Computed values

Compound; Space group; Case; Method; Formation energy [eV]
wolframite-type scandium orthotantalate; P2/c, no. 13; neutral O vacancy defect, oxygen-rich environment; r2SCAN meta-GGA; 6.6